Simulation summary

HSE06+D3(BJ) predicts that Sb₂Se₂Te (R3m, No. 160) (-2% uniaxial strain along [0001]) has a calculated smallest direct gap of 0.364 eV, an energy relative to the unstrained cell of 1.579 meV/atom and a uniaxial stress, positive in tension of -0.962 GPa.
r²SCAN gives Hf₂S₅SeTi (Cm, No. 8) a calculated smallest direct gap of 0.724 eV.
As measured, BaO3Ti (P4mm) at ambient pressure has a smallest direct gap of 3.05 eV (298 K, optical absorption). SCAN0 predicts that rhombohedral BaO₃Ti (R3m, No. 160) (at 10 GPa) has a calculated smallest direct gap of 4.434 eV.
DD-r2SCANH gives CuCd2GaSe4 (I-4) (-3.6% biaxial strain in the (110) plane) a calculated smallest direct gap of 1.224 eV.